We ran LAK ΔSCF on r²SCAN geometries on the nearest metal to an H on metal at interstitial H (charge -1) in amorphous-phase Ga2O3 (remark: not checked against measurements; a learned potential made the glass; without the cell's charged background, about 0.2 eV higher per unit of positive charge; some sites aren't minima in HSE06; some sites include a lasting rearrangement of the glass; most sites probably have a lower form) and found that its core-level Ga 2p binding-energy shift (relative to its element's mean in the defect-free film, mean over 33 sites where that is Ga) is -0.39 eV, its core-level Ga 2p binding-energy shift (relative to its element's mean in the defect-free film, lowest of 33 sites where that is Ga) is -0.86 eV, its core-level Ga 2p binding-energy shift (relative to its element's mean in the defect-free film, highest of 33 sites where that is Ga) is 0.11 eV, its core-level Ga 2p binding-energy shift (relative to its element's mean in the defect-free film, mean over the 18 sites where it's bonded to 3 O and 1 H) is -0.32 eV, its core-level Ga 2p binding-energy shift (relative to its element's mean in the defect-free film, mean over the 12 sites where it's bonded to 4 O and 1 H) is -0.47 eV and its core-level Ga 2p binding-energy shift (relative to its element's mean in the defect-free film, mean over the 3 sites where it's bonded to 5 O and 1 H) is -0.49 eV.
We ran HSE06 ΔSCF on r²SCAN geometries on a Ga atom (neighbours O at 1.82, 1.83 and 1.85 Å; H at 1.59 Å; nearest metal Zn at 2.86 Å; 1.59 Å from the defect) at an O vacancy with one H 2.5 Å away (charge -1; as H on metal; the missing O was bonded to 1 In and 2 Zn; the metals nearest to the vacant site are Zn at 1.2 Å, In at 1.9 Å, Zn at 2.8 Å, Ga at 3.1 Å and Ga at 3.4 Å) in a-InGaZnO4 (low density, 5.24 g/cc) (remark: not checked against measurements; a learned potential made the glass; metals trap two of the electrons, and in HSE06 such forms are almost never as stable as charge +1; without the cell's charged background, about 0.2 eV higher per unit of positive charge) and found that its core-level Ga 2p binding-energy shift (relative to its element's mean in the defect-free film) is -0.26 eV.
We ran r²SCAN ΔSCF on a Ga atom (neighbours O at 1.83, 1.85, 1.88 and 2.00 Å; nearest metal Zn at 3.10 Å; 2.0 Å from the defect) at an O vacancy (charge +2; the missing O was bonded to 1 Ga and 3 Zn; nearest metals Ga at 2.0 Å, Zn at 2.1 Å, Zn at 2.7 Å, Zn at 2.8 Å and Ga at 3.4 Å) in amorphous InGaZnO_x (In/Ga/Zn molar ratio 1/3/6) (remark: not checked against measurements; a learned potential made the glass; without the cell's charged background, about 0.2 eV higher per unit of positive charge) and found that its core-level Ga 2p binding-energy shift (relative to its element's mean in the defect-free film) is 0.64 eV.
When a Ga atom (bonded to 2 O at 1.84 to 1.97 Å and 2 N at 1.94 to 1.95 Å; 2.1 Å from the defect's centre; 0.3 Å into the GaN from the interface at the Ga face (0001) of GaN) at interstitial H (charge +1; 1.3 Å into the GaN from the interface at the Ga face (0001) of GaN) in a stack of Al2O3/GaN(0001) stack is calculated with r²SCAN ΔSCF on HSE06 geometries (remark: atoms' shifts narrowly missed their lab check; one small model of the interface; the glass has partly ordered), the core-level Ga 2p binding-energy shift (relative to the same atom without the defect) is 0.97 eV.